Calculated properties

MgO, F-for-O substitution adjacent to a Sc-for-Mg substitution, charge +1, spin 1/2, about C2v symmetry, nucleus: Mg with 6 O at 2.10 to 2.13 Å, 2.97 Å from the atom with the most spin, mean of 2 alike / PBEsol on HSE06 geometries / CQ(²⁵Mg) 1.29 MHz / Voronoi spin population of the atom 0.010 electrons